monoclinic C<sub>6</sub>H<sub>5</sub>FN<sub>2</sub>S<sub>2</sub> (P2<sub>1</sub>/c, #14) was studied in HSE06+D3, where its crystal density equals 1.671 g cm⁻³, its avg. NN distance r<sub>NN</sub> equals 1.250 Å, its cell parameter a equals 5.840 Å, its cell length b equals 17.70 Å, its lattice parameter c equals 7.374 Å and its angle β between the conventional lattice vectors a and c equals 101.1 deg.
tetragonal Pd<sub>8</sub>Mn (I4/mmm, #139) ((101)-layered antiferromagnetic order) was studied in PBEsol, where its crystal density equals 11.60 g cm⁻³ and its avg. NN distance r<sub>NN</sub> equals 2.706 Å.
NaCl-type ScBi was studied in PBEsol, where its crystal density equals 8.055 g cm⁻³, its avg. NN distance r<sub>NN</sub> equals 2.969 Å, its cell parameter a equals 5.938 Å and its mean distance between the scandium site and the 6 closest atoms equals 2.969 Å. In experiments on it, a = 5.954 Å (NaCl type, X-ray diffraction).
orthorhombic Cr<sub>3</sub>Ir (Immm, #71) was studied in r²SCAN, where its crystal density equals 11.94 g cm⁻³, its avg. NN distance r<sub>NN</sub> equals 2.407 Å, its cell parameter a equals 2.858 Å, its cell length b equals 4.177 Å, its lattice parameter c equals 8.116 Å and its mean radius of the first coordination shell around the chromium site equals 2.627 Å.
trigonal TaWFe<sub>4</sub> (P-3m1, #164) was studied in r²SCAN, where its crystal density equals 12.33 g cm⁻³, its avg. NN distance r<sub>NN</sub> equals 2.512 Å, its cell parameter a equals 4.827 Å, its lattice parameter c equals 7.850 Å and its mean distance between the tungsten site and the 16 closest atoms equals 2.847 Å.
Within r²SCAN, trigonal ZnIrBr<sub>6</sub> (P3, #143) is found to have a crystal density of 5.661 g cm⁻³, an avg. NN distance r<sub>NN</sub> of 2.455 Å, a cell parameter a of 6.472 Å and a lattice parameter c of 17.88 Å.
Within r²SCAN, BaV3O8 (C2/m) is found to have a crystal density of 3.824 g cm⁻³, an avg. NN distance r<sub>NN</sub> of 1.808 Å, a cell parameter a of 8.743 Å, a cell length b of 5.521 Å, a lattice parameter c of 7.536 Å and an angle β between the conventional lattice vectors a and c of 93.43 deg.
trigonal Mn<sub>2</sub>RuC<sub>6</sub>P<sub>6</sub> (P-31m, #162) was studied in PBEsol, where its crystal density equals 2.738 g cm⁻³, its avg. NN distance r<sub>NN</sub> equals 1.747 Å, its cell parameter a equals 6.723 Å, its lattice parameter c equals 7.263 Å and its mean radius of the first coordination shell around the phosphorus site equals 1.616 Å.
Within r²SCAN, rhombohedral Ta<sub>2</sub>In<sub>2</sub>C (R-3m, #166) is found to have a crystal density of 11.49 g cm⁻³, an avg. NN distance r<sub>NN</sub> of 2.442 Å, a cell parameter a of 3.174 Å, a lattice parameter c of 29.98 Å and a mean distance between the tantalum site and the 3 closest atoms of 2.190 Å.
Within PBEsol, corundum-type Mg<sub>4</sub>Ta<sub>2</sub>O<sub>9</sub> (P-3c1 configuration, 67% heteroatomic pairs) is found to have a crystal density of 6.140 g cm⁻³, an avg. NN distance r<sub>NN</sub> of 1.984 Å, a cell parameter a of 5.187 Å and a lattice parameter c of 14.00 Å. As measured, Mg4Ta2O9 (Nb2Mn4O9 type, P-3c1) has a = 5.17, c = 14.143 Å.
Within r²SCAN, Fe4CoAs4 (I4/m) is found to have a crystal density of 8.026 g cm⁻³, an avg. NN distance r<sub>NN</sub> of 2.275 Å, a cell parameter a of 8.366 Å, a lattice parameter c of 3.441 Å and a mean distance between the arsenic site and the 6 closest atoms of 2.366 Å.
Within r²SCAN, rhombohedral ScGaF<sub>6</sub> (R-3, #148) is found to have a crystal density of 3.581 g cm⁻³, a lattice parameter c of 13.63 Å and a mean distance between the scandium site and the 6 closest atoms of 2.024 Å.